{"compound": "clean (110) facet of W", "system": "reaction Si2Cl6 → Si2Cl5* + Cl* at a full inhibitor layer of (dimethylamino)trimethylsilane (bound by SiMe3(NMe2) → SiC5H14N* + ½ H2; 2.0 per nm²), 1.48 nm² supercell", "method": "r²SCAN+rVV10", "remark": "not checked against measurements; other bonds change too; the inhibitors move aside, over an unknown barrier", "E(adsorbed products) − E(separated reactants) [eV]": -3.57}
{"compound": "the reaction CHCCHCCCH* → CHCCCHCC* + H* on Ru(10-11)", "method": "RPBE//rev-vdW-DF2", "remark": "not checked against measurements", "ΔE_rxn (species adsorbed separately) [eV]": -0.07}
{"compound": "bare TiN(100)", "system": "reaction WF6 → WF6* (between the inhibitors) at a full inhibitor layer of aniline (bound by aniline → C6H6N* + ½ H2; 4.5 per nm²), less one molecule per cell,, 1.78 nm² cell", "method": "optB88-vdW//r²SCAN+rVV10", "remark": "not checked against measurements", "E(adsorbed products) − E(separated reactants) [eV]": -2.28}
{"compound": "reaction of adsorbed cyclo[CH(O)CHCHCHCHCH] with adsorbed O to adsorbed cyclo[CCHCH(O)CHCHCH] and OH on Rh(211)", "method": "RPBE//rev-vdW-DF2", "remark": "not checked against measurements", "ΔE_rxn (species adsorbed separately) [eV]": 0.50}
{"compound": "decomposition of surface-bound SiCl3CH3 to CH3* and SiCl3* on Ru/Si-terminated CsCl-type RuSi (110)", "method": "optB88-vdW//rev-vdW-DF2", "remark": "not checked against measurements", "ΔE_rxn (species adsorbed separately) [eV]": -0.35}
{"compound": "decomposition of surface-bound CH3NC(CH3)NCH to surface-bound CH3NC(CH3)NC and hydrogen adatom on Ir(111)", "method": "optB88-vdW//rev-vdW-DF2", "remark": "not checked against measurements", "ΔE_rxn (species adsorbed separately) [eV]": -0.11}
{"compound": "the reaction CH3NC(CH3)NC* → CH2NC(CH3)NC* + H* on Co/Si-terminated CoSi(100)", "method": "r²SCAN+rVV10//rev-vdW-DF2", "remark": "not checked against measurements; the slab's lower magnetic state isn't used", "ΔE_rxn (species adsorbed separately) [eV]": 0.25}
{"compound": "reaction NH* + O* → OH* + N* on Mo/Si-terminated tetragonal MoSi2(110)", "method": "RPBE//rev-vdW-DF2", "remark": "not checked against measurements", "ΔE_rxn (species adsorbed separately) [eV]": 0.51}
{"compound": "reaction step from MoCl5* and AlH2* to MoCl4* and AlH2Cl* on the Mo(110) facet", "method": "rev-vdW-DF2", "remark": "this method puts whole depositions too far uphill", "ΔE_rxn (species adsorbed separately) [eV]": -1.14}
{"compound": "dissociation step AlH(N(CH3)3)(ad) → AlH(ad) + N(CH3)3(ad) on the Pt(111) slab", "method": "RPBE//rev-vdW-DF2", "remark": "this method puts whole depositions too far uphill; a pose with a barely broken bond is lower", "ΔE_rxn (species adsorbed separately) [eV]": 0.30}
{"compound": "HfO2 in the amorphous state", "system": "reaction Hf-O + HCl → Hf-Cl + H-O of one molecule with one Hf-O bond, local geometry of one site picked for low-energy transition and final states: 1.92 Å bond from the attacked Hf (7 O ligands) to the leaving O (bound to 2 Hf, 113° apart)", "method": "r²SCAN on r²SCAN+rVV10 geometries", "remark": "the same calculation in r2SCAN+rVV10 missed its lab check on reaction energies; a learned potential made the glass; other bonds change too; the search is unsure in glasses with a metal; the molecule falls apart with no barrier; the attacked bond doesn't fully break", "net reaction energy E_rxn (reference: molecule in vacuum and empty glass matrix, negative values favorable) [eV]": -0.25}
{"compound": "formation of cyclo[CH(SiH2)CHCHCHCH]* and H* from cyclo[CH(SiH3)CHCHCHCH]* on the CoSi2(110) facet with Co/Si termination", "method": "r²SCAN+rVV10//rev-vdW-DF2", "remark": "not checked against measurements", "ΔE_rxn (species adsorbed separately) [eV]": -0.85}
{"compound": "otherwise clean Si(001)-2×1 at ε∥ = −1.5%", "system": "reaction GeH3* → GeH2* + H* (decomposition of an adsorbed fragment; the group's H moves to a surface Si atom that is three or more bonds from its site, and its Ge atom bonds to a surface Si atom that is bonded to its site) at the two atoms of one dimer (Si-GeH3 and Si-H), 2.29 nm² surface cell", "method": "rev-vdW-DF2//r²SCAN+rVV10", "remark": "not checked against measurements; a bare dimer is flat rather than buckled in some state; other bonds change too; the path was followed in a higher electronic state", "ΔE_rxn [eV]": 0.16}
{"compound": "the reaction W(C6H6)2* → W(cyclo[CCHCHCHCHCH])(C6H6)* + H* on Si-terminated tetragonal WSi2(112)", "method": "RPBE//rev-vdW-DF2", "remark": "this method puts whole depositions too far uphill", "ΔE_rxn (species adsorbed separately) [eV]": -1.94}
{"compound": "the reaction CHCHNH2* → CHCHNH* + H* on Si-terminated NiSi2(111)", "method": "optB88-vdW//rev-vdW-DF2", "remark": "not checked against measurements", "ΔE_rxn (species adsorbed separately) [eV]": -0.47}
{"compound": "the reaction Nb(N(CH3)2)* → Nb(CH3NCH2)* + H* on Si-terminated NbSi2(10-12)", "method": "r²SCAN+rVV10//rev-vdW-DF2", "remark": "this method puts whole depositions too far uphill", "ΔE_rxn (species adsorbed separately) [eV]": 0.16}